{"compound": "Ag9Al5Si", "space_group": "#146", "method": "PBEsol", "N(E) within ~0.4 eV of EF [states/eV per atom]": 0.223}
{"compound": "Ca2NbO3", "space_group": "Immm", "system": "on the lattice of Ca2VO3", "method": "LDA", "remark": "doubtful: a missing or small moment may come from starting with too little spin, or none", "N(E) within ~0.4 eV of EF [states/eV per atom]": 0.460}
{"compound": "Pd3NiAu2", "space_group": "#123", "system": "spin polarisation off", "method": "LDA", "N(E) within ~0.4 eV of EF [states/eV per atom]": 1.285}
{"compound": "Nb6ON5", "space_group": "I4/mmm", "method": "rMS-RPBEl", "N(E) within ~0.4 eV of EF [states/eV per atom]": 0.576}
{"compound": "Ag2CoAu9", "space_group": "C2/m", "method": "r2SCAN", "N(E) within ~0.4 eV of EF [states/eV per atom]": 0.301, "spin polarisation near the Fermi level [%]": -14.96, "largest atomic spin magnetic moment [μ_B]": 1.933}
{"compound": "Ir7Ni5", "space_group": "#25", "system": "fixed Co7Ni5 cell", "method": "PBEsol", "N(E) within ~0.4 eV of EF [states/eV per atom]": 1.091}
{"compound": "Ge3Si2C", "space_group": "#156", "method": "GFN1-xTB (tight binding)", "N(E) within ~0.4 eV of EF [states/eV per atom]": 0.198}
{"compound": "Sc6AsP2Sb3", "space_group": "#12", "system": "(010) plane strained biaxially by -0.5%", "method": "r2SCAN", "N(E) within ~0.4 eV of EF [states/eV per atom]": 0.194, "ΔE vs. the undeformed cell [meV/atom]": 0.598, "direction-averaged in-plane stress σip (positive for tension) [GPa]": -0.841}
{"compound": "Ge2Si7C3", "space_group": "#8", "method": "optB88-vdW", "N(E) within ~0.4 eV of EF [states/eV per atom]": 0.111}
{"compound": "LaAu3O4", "space_group": "Pm-3n", "method": "vdW-DF", "N(E) within ~0.4 eV of EF [states/eV per atom]": 0.330}
{"compound": "NiAgB2Br8", "space_group": "#164", "method": "vdW-DF-C09", "remark": "doubtful: the average over energy may be far from the value at the Fermi level itself, and can even change the other way", "N(E) within ~0.4 eV of EF [states/eV per atom]": 0.288}
{"compound": "Ba6Sr5CaMg4", "space_group": "#12", "system": "(010) plane strained biaxially by +2%", "method": "PBEsol", "N(E) within ~0.4 eV of EF [states/eV per atom]": 1.314, "direction-averaged in-plane stress σip (positive for tension) [GPa]": 0.275}
{"compound": "Mn5Co6Zn", "space_group": "#65", "method": "r2SCAN", "N(E) within ~0.4 eV of EF [states/eV per atom]": 0.830, "spin polarisation near the Fermi level [%]": 34.87, "largest atomic spin magnetic moment [μ_B]": 3.059}
{"compound": "WV2MoSe8", "space_group": "Cm", "method": "r²SCAN-L", "N(E) within ~0.4 eV of EF [states/eV per atom]": 0.408}
{"compound": "Nb3WTe2S2Se4", "space_group": "Pm", "method": "r²SCAN+rVV10", "N(E) within ~0.4 eV of EF [states/eV per atom]": 0.593}
{"compound": "Nb4Mo2Si3Ge", "space_group": "Cm", "method": "HSE06", "N(E) within ~0.4 eV of EF [states/eV per atom]": 0.477}